Calculated properties

1. GeSnSSe (P4/mmm): PET-MAD-S 1.6 (machine-learned potential) volume 23.7 Å³/atom
2. ScGe2TaO6 (Fm-3m), at 3 GPa: TPSS volume 12.7 Å³/atom
3. SiSCl2 (C2/m), on the lattice of SiSBr2: r2SCAN (remark: doubtful) density of states within about 0.2 eV of the Fermi level 0.285 states/eV per atom
4. PbFe2ZrO6 (R3): HSEsol calculated band gap 2.73 eV
5. LiInPtSn (F-43m): WC+SOC density of states within about 0.2 eV of the Fermi level 0.279 states/eV per atom, mean Fermi velocity 7.876 10⁵ m/s
6. ZnTa2O6 (P42/mnm): HSE06 calculated band gap 4.44 eV; vs measured: ZnTa2O6 (Pbcn): band gap 4.36 eV
7. RbOs2Se6 (Fd-3m): PBEsol energy of formation 0.00 eV/atom
8. Ba2ZrTiO6 (P4/mmm): RPBE calculated smallest direct gap 2.104 eV